DFT results

LaTi(PO4)2 (C2)
functional: r2SCAN+U
electron density-of-states effective mass: 13 m_0
CB effective density of states at 300 K: 1.1e+21 cm^-3
E(next same-spin CB) − E(lowest CB): 0.10 eV
effective hole mass: 26 m_0
mh* (DOS): 17 m_0
effective DOS Nv (T = 300 K): 1.7e+21 cm^-3

YI2F (Immm)
functional: r2SCAN+rVV10
mh* (DOS): 2.5 m_0
effective DOS Nv (T = 300 K): 9.7e+19 cm^-3
valence-band separation Ev1 − Ev2: 0.27 eV

TiVPt2 (P4/mmm)
functional: r²SCAN
crystallographic density Dx: 13.7 g/cm³

Ta3W2Mo3 (Immm)
functional: r²SCAN
imaginary part of the interband dielectric function at 3 eV: 21
imaginary part of the interband dielectric function at 5 eV: 20

NiTi3S6 (R-3)
functional: r²SCAN
⟨μ_spin(Ni)⟩ including induced moments: 0.73 μ_B

NiPdAgIn (F-43m)
functional: r²SCAN
formation energy from the elements: -0.16 eV atom⁻¹

BaZnFeF7 (P21/c)
functional: r2SCAN+U
E(VB) − E(VB−1) in the spin channel of the valence-band maximum: 0.00 eV

BaAlSn3 (I4mm)
functional: r²SCAN
Fermi-level density of states g(EF) in the presence of SOC: 0.35 per eV per atom